First-principles data

- LaIr2GeSi [I4mm]: HISS calculated band-gap energy 0.00 eV